Simulation summary

We ran r2SCAN+rVV10 on (BBrCl2)(BBr3) (space group Pm) and found that its B 2p PDOS per atom integrated over occupied states is 2.1, its Br 4p PDOS per atom integrated over occupied states is 5.1, its bromine 4p band centre (filled states only, valence band top at zero) is -1.79 eV, its Cl 3p PDOS per atom integrated over occupied states is 5.2 and its chlorine 3p band centre (filled states only, valence band top at zero) is -2.69 eV. We ran r2SCAN+rVV10 on Nb2MoSe4S2 (space group R3m) and found that its S 3p PDOS per atom integrated over occupied states is 4.3 and its barycentre of the filled part of the S 3p band referenced to the Fermi energy is -3.94 eV. We ran r2SCAN on Mn2Ge (space group P-62m) and found that its Mn 3d PDOS per atom integrated over occupied states is 5.8, its barycentre of the filled part of the Mn 3d band referenced to the Fermi energy is -2.50 eV, its Ge 4s PDOS per atom integrated over occupied states is 1.5, its barycentre of the filled part of the Ge 4s band referenced to the Fermi energy is -9.69 eV, its Ge 4p PDOS per atom integrated over occupied states is 3.3 and its barycentre of the filled part of the Ge 4p band referenced to the Fermi energy is -3.93 eV. When Ag7ZnF12 (space group R-3) is calculated with r2SCAN, the Ag 4d PDOS per atom integrated over occupied states is 9.6, the barycentre of the filled part of the Ag 4d band referenced to the Fermi energy is -2.17 eV, the Zn 3d PDOS per atom integrated over occupied states is 10, the barycentre of the filled part of the Zn 3d band referenced to the Fermi energy is -4.43 eV, the F 2p PDOS per atom integrated over occupied states is 5.7 and the barycentre of the filled part of the F 2p band referenced to the Fermi energy is -4.11 eV. We ran r2SCAN on K2LiVO4 (space group C2/m) and found that its K 3p PDOS per atom integrated over occupied states is 6.0, its potassium 3p band centre (filled states only, valence band top at zero) is -11.60 eV, its V 3d PDOS per atom integrated over occupied states is 3.0, its vanadium 3d band centre (filled states only, valence band top at zero) is -2.58 eV, its O 2p PDOS per atom integrated over occupied states is 5.0 and its oxygen 2p band centre (filled states only, valence band top at zero) is -1.48 eV. We ran r2SCAN on CuGaAl (space group F-43m) and found that its Cu 3d PDOS per atom integrated over occupied states is 9.7, its barycentre of the filled part of the Cu 3d band referenced to the Fermi energy is -4.24 eV, its Ga 4s PDOS per atom integrated over occupied states is 1.1, its barycentre of the filled part of the Ga 4s band referenced to the Fermi energy is -6.71 eV, its Ga 4p PDOS per atom integrated over occupied states is 2.4 and its barycentre of the filled part of the Ga 4p band referenced to the Fermi energy is -3.53 eV. We ran r2SCAN on Sc2Pt6Al15 (space group Cmcm) and found that its Sc 3d PDOS per atom integrated over occupied states is 1.9, its barycentre of the filled part of the Sc 3d band referenced to the Fermi energy is -1.67 eV, its Pt 5d PDOS per atom integrated over occupied states is 9.0, its barycentre of the filled part of the Pt 5d band referenced to the Fermi energy is -4.47 eV, its Al 3p PDOS per atom integrated over occupied states is 2.2 and its barycentre of the filled part of the Al 3p band referenced to the Fermi energy is -3.66 eV. When K2PdBr2Cl2 (space group Cmmm) is calculated with r2SCAN+rVV10, the K 3p PDOS per atom integrated over occupied states is 6.0, the potassium 3p band centre (filled states only, valence band top at zero) is -12.30 eV, the Pd 4d PDOS per atom integrated over occupied states is 8.8, the palladium 4d band centre (filled states only, valence band top at zero) is -1.62 eV, the Br 4p PDOS per atom integrated over occupied states is 5.5 and the bromine 4p band centre (filled states only, valence band top at zero) is -1.86 eV. When Fe3Co2 (space group P4/mmm) is calculated with r2SCAN, the Fe 3d PDOS per atom integrated over occupied states is 6.7, the barycentre of the filled part of the Fe 3d band referenced to the Fermi energy is -3.11 eV, the Co 3d PDOS per atom integrated over occupied states is 7.8 and the barycentre of the filled part of the Co 3d band referenced to the Fermi energy is -2.87 eV. We ran r2SCAN on Rb2Cd(CO3)2 (space group R-3m) and found that its Rb 4p PDOS per atom integrated over occupied states is 6.0, its rubidium 4p band centre (filled states only, valence band top at zero) is -9.24 eV, its Cd 4d PDOS per atom integrated over occupied states is 10, its cadmium 4d band centre (filled states only, valence band top at zero) is -6.70 eV, its C 2p PDOS per atom integrated over occupied states is 1.4 and its carbon 2p band centre (filled states only, valence band top at zero) is -5.93 eV. When C14H11IN2S (space group P-1) is calculated with r2SCAN+rVV10, the S 3p PDOS per atom integrated over occupied states is 3.9, the sulfur 3p band centre (filled states only, valence band top at zero) is -2.78 eV, the I 5p PDOS per atom integrated over occupied states is 4.9 and the iodine 5p band centre (filled states only, valence band top at zero) is -2.28 eV. We ran r2SCAN on La6Ir3O (space group Cmc21) and found that its La 5d PDOS per atom integrated over occupied states is 2.0, its barycentre of the filled part of the La 5d band referenced to the Fermi energy is -2.28 eV, its La 4f PDOS per atom integrated over occupied states is 0.2, its barycentre of the filled part of the La 4f band referenced to the Fermi energy is -2.42 eV, its Ir 5d PDOS per atom integrated over occupied states is 8.0 and its barycentre of the filled part of the Ir 5d band referenced to the Fermi energy is -2.61 eV. When MnPd9In2 (space group P4/mmm) is calculated with r2SCAN, the In 5p PDOS per atom integrated over occupied states is 1.9 and the barycentre of the filled part of the In 5p band referenced to the Fermi energy is -3.66 eV. We ran r2SCAN on Fe5Co2 (space group C2/m) and found that its Fe 3d PDOS per atom integrated over occupied states is 6.8, its barycentre of the filled part of the Fe 3d band referenced to the Fermi energy is -2.59 eV, its Co 3d PDOS per atom integrated over occupied states is 7.7 and its barycentre of the filled part of the Co 3d band referenced to the Fermi energy is -2.82 eV. When Heusler Ru2TiGa (space group Fm-3m) is calculated with r2SCAN, the Ru 4d PDOS per atom integrated over occupied states is 7.4, the barycentre of the filled part of the Ru 4d band referenced to the Fermi energy is -2.08 eV, the Ti 3d PDOS per atom integrated over occupied states is 2.7, the barycentre of the filled part of the Ti 3d band referenced to the Fermi energy is -2.04 eV, the Ga 4s PDOS per atom integrated over occupied states is 1.1 and the barycentre of the filled part of the Ga 4s band referenced to the Fermi energy is -6.90 eV. When Y2ScIn3Se6 (space group C2/m) is calculated with r2SCAN+rVV10, the Y 4d PDOS per atom integrated over occupied states is 1.8, the Sc 3d PDOS per atom integrated over occupied states is 1.6, the In 5s PDOS per atom integrated over occupied states is 1.8, the indium 5s band centre (filled states only, valence band top at zero) is -3.93 eV, the In 5p PDOS per atom integrated over occupied states is 1.0 and the Se 4p PDOS per atom integrated over occupied states is 4.7. When CoSn3(PO4)4 (space group Pm) is calculated with r2SCAN+U, the Co 3d PDOS per atom integrated over occupied states is 7.1, the cobalt 3d band centre (filled states only, valence band top at zero) is -4.09 eV, the Sn 5s PDOS per atom integrated over occupied states is 1.1, the tin 5s band centre (filled states only, valence band top at zero) is -6.32 eV, the Sn 5p PDOS per atom integrated over occupied states is 0.9 and the tin 5p band centre (filled states only, valence band top at zero) is -7.01 eV. We ran r2SCAN+rVV10 on Ta7Se12 (space group C2/m) and found that its Ta 5d PDOS per atom integrated over occupied states is 4.0, its barycentre of the filled part of the Ta 5d band referenced to the Fermi energy is -2.89 eV, its Se 4p PDOS per atom integrated over occupied states is 4.3 and its barycentre of the filled part of the Se 4p band referenced to the Fermi energy is -3.67 eV. We ran r2SCAN on Ba8RhPd3 (space group C222) and found that its Ba 5p PDOS per atom integrated over occupied states is 6.0, its barycentre of the filled part of the Ba 5p band referenced to the Fermi energy is -14.09 eV, its Rh 4d PDOS per atom integrated over occupied states is 9.1, its barycentre of the filled part of the Rh 4d band referenced to the Fermi energy is -1.66 eV, its Pd 4d PDOS per atom integrated over occupied states is 9.7 and its barycentre of the filled part of the Pd 4d band referenced to the Fermi energy is -2.72 eV. When Y3Sc3In2 (space group Pmmm) is calculated with r2SCAN, the In 5p PDOS per atom integrated over occupied states is 2.7 and the barycentre of the filled part of the In 5p band referenced to the Fermi energy is -1.78 eV. When Ti3Nb3Sn2 (space group R32) is calculated with r2SCAN, the Ti 3d PDOS per atom integrated over occupied states is 2.9, the barycentre of the filled part of the Ti 3d band referenced to the Fermi energy is -1.40 eV, the Nb 4d PDOS per atom integrated over occupied states is 4.4, the barycentre of the filled part of the Nb 4d band referenced to the Fermi energy is -1.66 eV, the Sn 5s PDOS per atom integrated over occupied states is 1.3 and the barycentre of the filled part of the Sn 5s band referenced to the Fermi energy is -8.33 eV. We ran r2SCAN+rVV10 on Cs3LaP2S8 (space group P21) and found that its S 3p PDOS per atom integrated over occupied states is 4.7 and its sulfur 3p band centre (filled states only, valence band top at zero) is -2.12 eV. When In2GaBi (space group P4/mmm) is calculated with r2SCAN+rVV10, the Ga 4p PDOS per atom integrated over occupied states is 1.6, the Bi 6s PDOS per atom integrated over occupied states is 1.8, the barycentre of the filled part of the Bi 6s band referenced to the Fermi energy is -10.57 eV, the Bi 6p PDOS per atom integrated over occupied states is 3.0 and the barycentre of the filled part of the Bi 6p band referenced to the Fermi energy is -2.98 eV. When L21 HoAu2In is calculated with r2SCAN, the In 5p PDOS per atom integrated over occupied states is 2.5 and the barycentre of the filled part of the In 5p band referenced to the Fermi energy is -3.20 eV.